r²SCAN run on Ni₇GaBi₂As₂ (I4/mmm, tetragonal) finished: orbital-resolved DOS at E_F for Ni 3d (eV⁻¹ per Ni atom) = 0.35, orbital-resolved DOS at E_F for Ga 4s (eV⁻¹ per Ga atom) = 0.046, orbital-resolved DOS at E_F for Ga 4p (eV⁻¹ per Ga atom) = 0.091, orbital-resolved DOS at E_F for Bi 6s (eV⁻¹ per Bi atom) = 0.052, orbital-resolved DOS at E_F for Bi 6p (eV⁻¹ per Bi atom) = 0.39, orbital-resolved DOS at E_F for As 4s (eV⁻¹ per As atom) = 0.015
r²SCAN run on ordered ScGa₀.₅Al₀.₅ (Pmma, orthorhombic) finished: R at λ = 450 nm = 57 %, R at λ = 550 nm = 59 %, R at λ = 633 nm = 61 %, R at λ = 650 nm = 61 %
r²SCAN run on ScHf₃S₆ (C2/m, monoclinic) finished: shortest Hf–S distance = 2.53 Å, shortest Sc–S distance = 2.57 Å
r²SCAN run on Y₃Pd₁₂Sn (P4/mmm, tetragonal), recoil-free γ-ray resonance absorption by tin-119 finished: Sn Mössbauer shift δ (w.r.t. CaSnO₃ or SnO₂) = 1.75 mm/s, quadrupolar splitting for Sn = 0.20 mm/s, Sn-site V_zz = -2.35 ×10²¹ V/m², Sn-site field-gradient asymmetry parameter = 0.00
r²SCAN run on Yb₅Co₄Si₁₄ (P2₁/c, monoclinic) finished: n(Si 3p) per atom summed over filled states = 2.7, normalized first moment of the occupied Si 3p projected density of states about E_F = -3.67 eV
r²SCAN run on ScTiCr4 (I-4m2) (remark: With all its spins parallel, the crystal lies 63 meV per spin above this order in r2SCAN, which is far less than in the model. So its spins don't follow the model, and none of these values can be relied on) finished: mean Cr spin moment together with the spin it induces in its surroundings = 1.72 Bohr magnetons
HSE06 run on Rb₃PuCl₇ (Cm, monoclinic) finished: theoretical lowest direct bandgap = 1.97 eV
r²SCAN run on Sc₁₂C₅S (C2/m, monoclinic) finished: plasma frequency = 1.49 eV, RMS Fermi velocity = 1.97 ×10⁵ m/s, ρ_0λ product = 48.6 ×10⁻¹⁶ Ω m², ω_p,min = 0.68 eV, plasma frequency along the direction where it is highest = 1.78 eV, ρ × λ (best axis) = 35.0 ×10⁻¹⁶ Ω m²
r2SCAN+rVV10 run on Bi₄SbS₇ (Cm, monoclinic) finished: n(S 3p) per atom summed over filled states = 4.6, normalized first moment of the occupied S 3p projected density of states about E_F = -3.97 eV
r²SCAN run on Sc₅Ge₂Sb₂ (Cmce, orthorhombic) finished: n(Sc 3d) per atom summed over filled states = 1.9, normalized first moment of the occupied Sc 3d projected density of states about E_F = -2.15 eV, n(Ge 4s) per atom summed over filled states = 1.4, normalized first moment of the occupied Ge 4s projected density of states about E_F = -8.86 eV, n(Ge 4p) per atom summed over filled states = 3.3, normalized first moment of the occupied Ge 4p projected density of states about E_F = -2.73 eV
r²SCAN run on Y3Cu2In4 (C2/m) finished: unscreened free-carrier plasma energy ħω_p = 3.45 eV, lowest principal unscreened plasma frequency = 3.16 eV, lowest plasmon frequency = 12.48 eV, localised surface plasmon Q factor (−ε_1/ε_2) for 633 nm light = 0.09, solar absorptivity of the opaque material = 46 %, visible transmittance T_vis at a film thickness of 10 nm = 33 %
r²SCAN run on ZrNb₃Rh₆ (P2₁/m, monoclinic) finished: E_f = -0.57 eV atom⁻¹